crystal; symmetry; case; method; surface energy [J/m2]
Al6Be2Ru3Sc; P6/mmm; (10-10)-oriented surface; r2SCAN; 2.03